First-principles data

optB88-vdW predicts that orthorhombic NbTiV₂Si₄ [Pmmm] (remark: doubtful: it includes the strain energy of another functional's geometry) has a ΔHf of -0.25 eV per atom.